Calculated properties

thermal ALD of Mo on Mo(111) using MoOCl4 and H2, doses: 10 Pa for 2 s then 100 Pa for 10 s, with 5 s purges
functional: a mean-field microkinetic model on RPBE//rev-vdW-DF2 (worse than guessing on published processes)
remark: this model missed its lab check; a real surface may go on oxidising; etching; that may be false, as this functional puts deposition too far uphill
net Mo deposition per ALD cycle at 200 °C: -2.3 atoms/nm²
net Mo deposition per ALD cycle at 300 °C: -95 atoms/nm²
net Mo deposition per ALD cycle at 400 °C: -5100 atoms/nm²

thermal ALD of MoSi2 on Si-terminated hexagonal MoSi2(10-11) from MoH2Cp2, then Si3H8, doses: 10 Pa for 2 s then 100 Pa for 10 s, with 5 s purges
functional: a mean-field microkinetic model on optB88-vdW//rev-vdW-DF2 (worse than guessing on published processes)
remark: this model missed its lab check; growth from the precursor alone may be false; the model has no sink for the precursor's carbon, so any that stays limits growth; saturation is unsure, as dense layers rebuild the surface; no growth of MoSi2; that may be false, as this functional puts deposition too far uphill
net Mo deposition per ALD cycle at 100 °C: 0.00 atoms/nm²
net Si deposition per ALD cycle at 100 °C: 0.0080 atoms/nm²

Mo5Si3 grown by thermal ALD on Si-terminated Mo5Si3(110) with the pulse sequence MoH2Cp2 → SiH4, doses: 10 Pa for 2 s then 100 Pa for 10 s, with 5 s purges
functional: a mean-field microkinetic model on RPBE//rev-vdW-DF2 (worse than guessing on published processes)
remark: this model missed its lab check; the model has no sink for the precursor's carbon, so any that stays limits growth; no growth of Mo5Si3, with solid SiC favoured; that may be false, as this functional puts deposition too far uphill
net Mo deposition per ALD cycle at 100 °C: 0.00 atoms/nm²
net Si deposition per ALD cycle at 100 °C: 0.00 atoms/nm²
net Mo deposition per ALD cycle at 200 °C: 0.00 atoms/nm²
net Si deposition per ALD cycle at 200 °C: 0.00 atoms/nm²
net Mo deposition per ALD cycle at 300 °C: 0.00 atoms/nm²
net Si deposition per ALD cycle at 300 °C: 0.00 atoms/nm²

thermal ALD of Mo2N on Mo/N-terminated β-Mo2N(001) from MoO2Cl2, then H2, then NH3, doses: 10 Pa for 2 s then 100 Pa for 10 s then 100 Pa for 10 s, with 5 s purges
functional: a mean-field microkinetic model on optB88-vdW//rev-vdW-DF2 (worse than guessing on published processes)
remark: this model missed its lab check; the model lacks some of a nitride's states, so a lack of growth may be false; saturation is unsure, as dense layers rebuild the surface; self-limited growth, off the film's composition
net Mo deposition per ALD cycle at 400 °C: 0.65 atoms/nm²
net N deposition per ALD cycle at 400 °C: 0.65 atoms/nm²

thermal ALD of Mo3Si on Si-terminated Mo3Si(110) from MoCl5, then Si2Cl6, then H2, doses: 10 Pa for 2 s then 100 Pa for 10 s then 100 Pa for 10 s, with 5 s purges
functional: a mean-field microkinetic model on r²SCAN+rVV10//rev-vdW-DF2 (worse than guessing on published processes)
remark: this model missed its lab check; some by-products' volatility is assumed; no growth of Mo3Si; that may be false, as this functional puts deposition too far uphill; the amount may depend on the film's assumed reach
net Mo deposition per ALD cycle at 400 °C: 0.041 atoms/nm²
net Si deposition per ALD cycle at 400 °C: 0.083 atoms/nm²